## a-Al₂O₃ with an OH site density of 7.2 sites/nm², MoOF4 adsorbed on a full inhibitor layer of bis(dimethylamino)dimethylsilane (bound by SiMe2(NMe2)2 + H* → SiC4H12N* + C2H7N; 1.8 per nm²), less one molecule per cell,, A = 1.11 nm² per cell
r2SCAN+rVV10 results
remark: one patch of a glass that a learned potential made; the slab has a lower form
shortest distance from the molecule's F to the surface's H: 1.89 Å
shortest distance from the molecule's Mo to the surface's O: 2.26 Å
height of the precursor's Mo above the undisturbed layer's top heavy atom: 0.0 Å
net Bader charge of the adsorbed molecule: -0.13 e